First-principles data

Lu3RhNi2 (P4/mmm) by vdW-DF2 (remark: without LO-TO splitting) → highest zone-center phonon 139 cm⁻¹
Zr3Au2In (P4/mmm) by PET-OMat-S (machine-learned potential) (remark: without LO-TO splitting) → highest zone-center phonon 181 cm⁻¹
ordered Mg0.5Zn0.5O (Pmmn), biaxial ε∥ = +2%, (100) plane by PBEsol (remark: without LO-TO splitting) → highest zone-center phonon 517 cm⁻¹
Mo2Ru2CoIrSi6 (Fmm2) by r2SCAN (remark: without LO-TO splitting) → highest zone-center phonon 382 cm⁻¹